Calculated properties

We ran MACE-MPA-0 (machine-learned potential) on the (100) surface of AcBr2I (space group Cmcm) (9.6 Å film) and found that its surface energy γ is 0.2 J/m^2.
When the (100) BaPt2GeBi surface (space group P2_1/m) (14.3 Å thick) is calculated with HISS (remark: doubtful: it includes the strain energy of another functional's geometry), the surface energy γ is 0.7 J/m^2.
We ran rev-vdW-DF2 on the (10-11) ScAl2Si2 surface (space group P-3m1) (9.3 Å thick) (remark: doubtful: it includes the strain energy of another functional's geometry) and found that its surface energy γ is 1.0 J/m^2.
When the (11-20) Pt2PdGe4 surface (space group R-3m) (9.9 Å thick) is calculated with r2SCAN, the surface energy γ is 1.0 J/m^2.
When the (100) Ti5IrGa2 surface (space group I4/mmm) (9.0 Å thick) is calculated with HSE06 (remark: doubtful: it includes the strain energy of another functional's geometry), the surface energy γ is 1.9 J/m^2.
When the (10-10) Sr3AuIn3Ge2 surface (space group P-62m) (19.6 Å thick) is calculated with r2SCAN, the surface energy γ is 0.8 J/m^2.
When the (110) Pt3AgGa2 surface (space group P4/mmm) (6.1 Å thick) is calculated with r2SCAN, the surface energy γ is 1.2 J/m^2.
We ran PBEsol on the (100) SrIn8 surface (space group I4/mmm) (9.8 Å thick) (remark: doubtful: the cells may differ in a second way, such as a distortion that only some of them made, so their differences needn't come from the stated change) and found that its surface energy γ is 0.4 J/m^2.